Computed values

Compound; Symmetry; Functional; Result
VMoB3; Cmcm; r2SCAN, from the optical spectrum; Drude plasma frequency 5.18 eV
HfZrN2; R-3m; r²SCAN; enthalpy of formation -1.9 eV/atom